Al2Cl3F3 (Fmmm, orthorhombic) by SevenNet-l3i5 (machine-learned potential) -> elastic Debye temperature 538.9 K
Ga3Al2InSb6 (Cm) by MACE-MPA-0 (machine-learned potential) -> elastic Debye temperature 173.8 K
ordered Sc0.25Al0.5In0.25N (Pmmm, orthorhombic) by MACE-MPA-0+D3(BJ) (machine-learned potential) -> elastic Debye temperature 777.6 K
Cs2NbSbO6 (Fm-3m, cubic) by GGA-PBEsol -> elastic Debye temperature 558.5 K
BaSrZrSnO6 (Pmmm, orthorhombic) by rigid-ion Morse (force field) -> elastic Debye temperature 534.9 K
TaMoC2 (P-6m2, hexagonal) by GGA-PBEsol -> elastic Debye temperature 609.3 K
La7Sc (P-6m2, hexagonal) by PET-OMat-S (machine-learned potential) -> elastic Debye temperature 120.3 K
Cs4Tl3InI8 (P-3m1, trigonal) by GGA-PBE -> elastic Debye temperature 87.70 K
NbSb2O7F (Cmmm, orthorhombic) by SevenNet-0 (machine-learned potential) -> elastic Debye temperature 604.8 K
CeZr3O8 (Pm-3m, cubic) by MACE-MPA-0 (machine-learned potential) -> elastic Debye temperature 534.0 K
ordered InSe0.5S0.5 (Pmn21, orthorhombic) by GGA-PBEsol -> elastic Debye temperature 210.8 K
ordered Hf0.5Ti0.5N (Pmmn, orthorhombic) by GGA-PBE -> elastic Debye temperature 565.3 K
Be3Zn3Se3TeS2 (P31m, trigonal) by MACE-MPA-0 (machine-learned potential) -> elastic Debye temperature 335.6 K
Bi2TaSbO8 (Immm, orthorhombic) by MACE-MPA-0 (machine-learned potential) -> elastic Debye temperature 372.5 K
AlIn5N2As3Sb (P1, triclinic) by PET-MAD-S 1.6 (machine-learned potential) -> elastic Debye temperature 269.8 K
ordered HgSe0.25S0.75 (P-43m, cubic) by Stillinger-Weber (force field) -> elastic Debye temperature 192.2 K